First-principles data

- Al₂InN₃ (No. 164), +2% (0001) biaxial strain: PBE (remark: doubtful) harmonic mean of the directional hole effective masses 0.820 m_e